First-principles data

Formula; Case; Theory; Remark; Adlayer formation energy per adsorbate at 0.8/nm², with gaseous CH4 and H2 as reference states [eV]; Adlayer formation energy per adsorbate at 1.7/nm², with gaseous CH4 and H2 as reference states [eV]; Adlayer formation energy per adsorbate at 2.5/nm², with gaseous CH4 and H2 as reference states [eV]; Adlayer formation energy per adsorbate at 3.3/nm², with gaseous CH4 and H2 as reference states [eV]; Adlayer formation energy per adsorbate at 4.2/nm², with gaseous CH4 and H2 as reference states [eV]
an adlayer of Cp on Mo(111); 1.2 nm² cell; r²SCAN+rVV10//rev-vdW-DF2; not checked against measurements; 4.15; 4.34; 4.44; 4.56; 5.02